Computed values

| formula | symmetry | system | theory | remark | result |
|---|---|---|---|---|---|
| the gas-phase protolysis Sn(CH3)4 + CH3OH → Sn(CH3O)(CH3)3 + CH4 | - | - | PBE0-D3(BJ)//ωB97X-D3(BJ) | - | ΔH of reaction at 298 K -49.9 kJ mol⁻¹ |
| orthorhombic hafnium oxide (HfO$_{2}$) | #29 | H–Ti complex (H$_\text{i}$–Ti$_\text{Hf}$), charge -3, spin 1, about C1 symmetry, nucleus: Ti with 7 O at 2.18 to 2.41 Å, part of the defect and with the most spin | r2SCAN on HSE06 geometries | transition-metal guests' couplings missed their lab check; much of the isotropic part may be the PAW potential's error; the electron may be partly the host's own; the orbital term is left out, and may be large; in a test radical the isotropic part was over 25% off the all-electron value | A$_{iso}$(⁴⁷Ti) 19.4 MHz |
| indium phosphide (InP) | - | interstitial Al atom (Al$_\text{i}$), charge +2, 1 unpaired electron, no free-carrier scattering, 1e20 defects/cm³ | r2SCAN + T-matrix and Boltzmann transport | this method missed its lab check on dopants that give free carriers; the defect's scattering is probably a little low; leaves out scattering by the defect's spin or reorientation | avg. phonon-defect relaxation rate 1/τ$_{def}$ (f = 0.5 THz) 0.015 ns⁻¹; avg. phonon-defect relaxation rate 1/τ$_{def}$ (f = 1 THz) 0.70 ns⁻¹; avg. phonon-defect relaxation rate 1/τ$_{def}$ (f = 1.5 THz) 23 ns⁻¹; avg. phonon-defect relaxation rate 1/τ$_{def}$ (f = 2 THz) 74 ns⁻¹; avg. phonon-defect relaxation rate 1/τ$_{def}$ (f = 3 THz) 89 ns⁻¹ |
| bare Ir(111) | - | C atom (in C6H18N3Si; bonded to 3 H and N; C-N 1.48 Å; one of 5 alike) of reacted SiH(NMe2)3 (split into C6H18N3Si (on Ir) and H (on Ir)), coverage 0.98 per nm² | r2SCAN ΔSCF on r2SCAN+rVV10 geometries | not checked against measurements; other products may be lower | ΔBE(C 1s) vs. C bonded to 3 H and N in SiH(NMe2)3(g) (adsorbate-free surface work function added) -0.12 eV |
| a-InGaZnO$_{4}$ cooled at a rate of 3 × 10¹² K/s | - | O atom (bonded to 2 In and 2 Zn; to 2 In and 1 Zn without the defect; 3.86 Å from the defect) at interstitial H (charge -1; as a hydroxyl; nearest metals Zn at 2.5 Å, In at 2.5 Å, Zn at 2.5 Å, In at 2.6 Å and Zn at 2.6 Å) | r²SCAN | such values missed their lab check; a learned potential made the glass; it may ionize in a larger cell; metals trap two of the electrons, and in HSE06 such forms are almost never as stable as charge +1; includes a lasting rearrangement of the glass | ¹⁷O C_Q -3.23 MHz; η (EFG) 0.76 |
| near-interfacial V_O defect with one S atom added, a-HfO$_{2}$ on a-In$_{2}$O$_{3}$ | - | 5.4 Å into the amorphous HfO2 from interface 1 | HSE06 | one site in one model; one charge is only metastable; the defect moves or rebonds away from this site; a nearby site is lower; a lower state of another sort isn't counted; includes a wider rearrangement of the stack; an unsure charge correction; its depth differs with its charge; this method missed its lab check | thermodynamic transition level ε(+6/+5) relative to the valence band maximum of amorphous In$_{2}$O$_{3}$ 4.48 eV |
| reaction MoCp(CO)2(NO)* → Mo(CO)2(NO)* + (Cp)* on Mo(110) precovered with 9.1 CO per nm² | - | 1.75 nm² cell | RPBE//rev-vdW-DF2 | a lower path may have been missed; any barrier to entering the layer is left out; only an estimate, as no saddle converged | apparent activation energy relative to the gas-phase reactant 2.43 eV |
| the gas-phase ligand exchange ZrF4 + SiCl4 → ZrClF3 + SiCl3F | - | - | PW6B95-D3(BJ)//ωB97X-D3(BJ) | not checked against measurements; part of the path wasn't followed, so the barrier may be higher | singlet TS enthalpy at 298 K with respect to the isolated reactants 39.1 kJ mol⁻¹ |